## single O atom inserted into amorphous Ru50Zr50, average over simulation cells, zero-point energy not included
PBEsol on rescaled r2SCAN geometries results
remark: not checked against measurements; a most stable site has a host atom moved to another place, and a lower one may have been missed; a learned potential made the glass
incorporation energy per atom at the most stable site (triplet O2 gas reference): -4.79 eV